DFT results

| Formula | Symmetry | Method | Result | experimental value |
|---|---|---|---|---|
| K5Fe2P4 | C2, No. 5 | DFT (r2SCAN) | energy of formation -0.43 eV/atom | - |
| CsNiO2 | C2/c, No. 15 | r2SCAN+U | largest atomic moment 0.80 μB; magnetisation 0.00 T; lead of parallel spins over the best other order -1 meV per magnetic atom | - |
| Ba4MnO5 | P-1, No. 2 | r2SCAN+U | volume 19.2 Å³/atom | - |
| Li5CuO3 | Cccm, No. 66 | DFT (r2SCAN) | energy of formation -1.73 eV/atom | - |
| Ag3Hg2In3Te8 | P-4, No. 81 | r2SCAN+rVV10 | mass that the first step gives off as Te 4.9 % | - |
| Ir2MnAl | R-3m, No. 166 | DFT (r2SCAN) | volume 13.7 Å³/atom | - |
| SrCa2Mn6N6 | R-3, No. 148 | r2SCAN+rVV10 | net moment 0.00 μB/atom | - |
| Y2C6Sb | P-3m1, No. 164 | r2SCAN+rVV10 | volume 14.1 Å³/atom | - |
| half-Heusler MgPtSb | - | DFT (r2SCAN) | bulk modulus 105 GPa | - |
| BaGdCuTe3 | Cmcm, No. 63 | r2SCAN+rVV10 | net moment 0.00 μB/atom | - |
| TlMgVO4 | P1 | DFT (r2SCAN) | volume 17.1 Å³/atom | - |
| AlSeI | P3m1, No. 156 | a learned potential, which relaxed it where DFT didn't | volume, as a learned potential alone relaxes it 26.21 Å³ per atom; formation energy, as a learned potential alone relaxes it -0.887 eV per atom; energy above rivals, as a learned potential alone relaxes it 84 meV per atom | - |
| CdCl2-type CdBr2 | R-3m, No. 166 | r2SCAN+D4 | energy of formation -1.06 eV/atom | formation enthalpy = -314.4 kJ/mol (293 K) |
| Mg3MnTe4 | P-4m2, No. 115 | r2SCAN+rVV10 | net moment 0.00 μB/atom | - |
| Mg4AsPN6 | Cm | DFT (r2SCAN) | calculated band gap 3.67 eV | - |
| TiMnCo4Si2 | P4/mmm | DFT (PBE) | net moment 0.88 μB/atom | - |
| MgC2 | P42/mnm | DFT (r2SCAN) | density 2.09 g/cm³; energy above competing phases 323 meV/atom | density = 2.073 g/cm³ (X-ray) |
| CdPdCl6 | C2, No. 5 | r2SCAN+rVV10 | net moment 0.00 μB/atom | - |
| BaFeSi2O6 | I4/mmm | DFT (r2SCAN) | largest atomic moment 3.40 μB; magnetisation 0.00 T; lead of parallel spins over the best other order -18 meV per magnetic atom | - |
| SrS·2H2O | P4mm, No. 99 | r2SCAN+rVV10 | density 2.89 g/cm³; energy above competing phases 12 meV/atom; cohesive energy 3.92 eV/atom | - |
| ScIr2Si2 | P2_1/c, No. 14 | DFT (r2SCAN) | bulk modulus 201 GPa | - |
| EuIrSn2 | Cmcm | DFT (LDA) | largest atomic moment 6.64 μB; magnetisation 0.00 T; size of the spin polarisation at Fermi level 0.0 %; lead of parallel spins over the best other order -2 meV per magnetic atom | - |
| Rb2Pb2S3 | I2_13, No. 199 | r2SCAN+rVV10 | volume 35.3 Å³/atom | - |
| Y3Pt7Be2 | R-3m, No. 166 | DFT (PBE) | energy of formation -1.04 eV/atom | - |